Simulation summary

| crystal | space group | case | method | remark | result |
|---|---|---|---|---|---|
| MgLaSi2 | I41/amd | (110) surface, 7.6 Å film | DFT (r2SCAN) | - | work function 3.63 eV |
| Au3Ag2Zn2 | C2/m | (001) surface, 6.3 Å film | HISS | doubtful | work function 4.72 eV |
| rhombohedral Sc8C3O | R-3m | Ti incorporated on the Sc sublattice (next to 3 C), 1 of 16 replaced | hybrid DFT (HSE06) | - | density of states within about 0.4 eV of the Fermi level 0.457 states/eV per atom |
| monoclinic Ga4TeSeS2 | Pm | ultrathin sheet, 2-layer-thick film | HISS | doubtful | ionization energy 5.84 eV |
| monoclinic Zr8N2O | C2/m | neutral vacant Zr site (12-fold site), 33 atoms per supercell | DFT (r2SCAN) | - | mean outward shift of the defect site's first shell of neighbours 0.044 Å; largest shift of a host atom 0.103 Å |
| NiCu3 | R-3m | Pt substituting for Cu (site 3 of 4), 16.7% Pt | DFT (r2SCAN) | - | lattice constant a 2.581 Å; lattice constant c 49.36 Å; mean distance from the doped site to its 12 nearest neighbours 2.634 Å; change in volume per atom 6.619 % |
| heazlewoodite-type nickel subselenide | - | (10-10) slab, 8.6-Å-thick slab | DFT (PBEsol) | - | density of states within about 0.2 eV of the Fermi level 0.629 states/eV per atom |
| Sr3Sn2O7 | Cmcm | - | DFT-LDA | - | theoretical widest gap near the Fermi level 2.472 eV; theoretical gap between filled and empty levels 2.472 eV |
| rhombohedral AlCrGa2O6 | R3 | - | DFT (r2SCAN) | - | theoretical band gap 3.27 eV |
| monoclinic GaAgOS | P2_1/c | (001) slab, 5.8-Å-thick slab | DFT-LDA | doubtful: it includes the strain energy of another functional's geometry | surface energy 0.62 J/m2 |
| tetragonal distrontium stannate (Sr2SnO4) | P4_2/ncm | Mn incorporated on the Sn sublattice, 1 of 4 replaced | WC | - | net spin moment of the cell 3 μB; largest spin moment on one atom 2.688 μB |
| monoclinic CuMgSTe | Cc | - | DFT (r2SCAN) | doubtful: it includes the strain energy of another functional's geometry | energy of mixing from Cu2STe and Mg2STe in the I-42d structure 111.9 meV/atom |
| tetragonal Zn8Ir | I4/mmm | (100) slab, 16.3-Å-thick slab | HISS | doubtful: it includes the strain energy of another functional's geometry | surface energy 1.00 J/m2 |
| Ge8Se5S3 | Cm | - | r²SCAN+rVV10 | - | mean distance from S to its 3 nearest neighbours 2.430 Å; mean distance from Se to its 3 nearest neighbours 2.539 Å |
| tetragonal BiCa | P4/mmm | - | DFT (r2SCAN) | - | lattice constant a 3.752 Å; lattice constant c 4.357 Å; density 6.742 g/cm³; mean distance to the nearest neighbour 3.433 Å; shortest distance between two atoms 3.433 Å |
| cubic Zn4ScLa | F-43m | neutral antisite Sc on the La sublattice, 24 atoms per supercell | DFT (r2SCAN) | - | mean outward shift of the defect site's first shell of neighbours -0.080 Å; largest shift of a host atom 0.089 Å |
| orthorhombic Sn2In3Mg | Cmmm | (010) slab, 14.3-Å-thick slab | HISS | doubtful | density of states within about 0.2 eV of the Fermi level 0.421 states/eV per atom |
| tetragonal PtIrSr2Si2 | P-4m2 | - | DFT-LDA | doubtful: it includes the strain energy of another functional's geometry | energy of mixing from SrIrSi and SrPtSi in the P4/nmm structure -4.553 meV/atom |
| orthorhombic GaMnMg2N4 | Pmn2_1 | (010) slab, 11.4-Å-thick slab | DFT (r2SCAN) | - | electron affinity 3.14 eV |
| orthorhombic Mo4WNb | Cmm2 | (010) slab, 8.9-Å-thick slab | hybrid DFT (HSE06) | - | density of states within about 0.2 eV of the Fermi level 0.628 states/eV per atom |
| NbAu2 | P6/mmm | Mn substituting for Nb, 1 in 9 | OFR2 | - | density of states within about 0.4 eV of the Fermi level 0.394 states/eV per atom; spin polarisation near the Fermi level 7.14 %; largest spin moment on one atom 4.049 μB |
| tetragonal ZnNb4Si | P4/mcc | - | PET-OMAD-S (machine-learned potential) | - | volume 16.1 Å³/atom |
| rhombohedral FeY8Sb3Te4 | R-3m | - | DFT (r2SCAN) | - | volume 29.1 Å³/atom |
| tetragonal zirconium titanate (ZrTiO4) | P-42_1m | (100) slab, 7.1-Å-thick slab | rigid-ion Morse (force field) | - | surface energy 2.12 J/m2 |